DFT results

| crystal | space group | method | modulus of rigidity (Hill average) [GPa] | polycrystalline Young's modulus (Hill) [GPa] | elastic modulus C11 [GPa] | elastic modulus C12 [GPa] | elastic modulus C13 [GPa] | elastic modulus C33 [GPa] |
|---|---|---|---|---|---|---|---|---|
| LiNbO2 | P63/mmc | PET-OMAD-S (machine-learned potential) | 106.3 | 259.1 | 426.9 | 128.1 | 24.13 | 254.5 |